Calculated properties

| Formula | Symmetry | Case | Theory | Remark | Result |
|---|---|---|---|---|---|
| Hf2Fe2Zn | P4/mbm | - | DFT-PBEsol | - | density of states within about 0.4 eV of the Fermi level 0.999 states/eV per atom; spin polarisation near the Fermi level -3.38 %; largest spin moment on one atom 0.187 μB |
| Al1 Nb3 Ru4 | P4/mmm | neutral Nb-on-Al antisite, 32 atoms/cell | DFT-HSE06 | - | density of states within about 0.4 eV of the Fermi level 0.527 states/eV per atom |
| As1 Au5 Mg1 | P4/mmm | - | TM | - | density of states within about 0.4 eV of the Fermi level 0.373 states/eV per atom |
| Ga1 Ni1 Pd1 | P4/nmm | Fe atom occupying a Pd lattice site, site fraction 1/8 | HSE12 | - | density of states within about 0.4 eV of the Fermi level 0.238 states/eV per atom; spin polarisation near the Fermi level -21.98 %; net spin moment of the cell 6.075 μB; largest spin moment on one atom 3.549 μB |
| Y5SnSi2 | I4/mcm | neutral Si vacancy, 32-atom cell | DFT-PBEsol | doubtful: it relaxed to a cell whose proportions differ from the given one's by over 8% | density of states within about 0.4 eV of the Fermi level 1.145 states/eV per atom |
| Al1 Y2 Zn1 | Amm2 | - | optPBE-vdW | - | density of states within about 0.4 eV of the Fermi level 1.036 states/eV per atom |
| TiAl3-type Pd3In | - | Pb atom occupying an In lattice site, site fraction 1/8 | DFT-r2SCAN | - | density of states within about 0.4 eV of the Fermi level 0.448 states/eV per atom |
| Al3 Zn2 | P-3m1 | Ni atom occupying an Al lattice site (next to 6 Al and 6 Zn), site fraction 1/21 | DFT-PBEsol | - | density of states within about 0.4 eV of the Fermi level 0.405 states/eV per atom |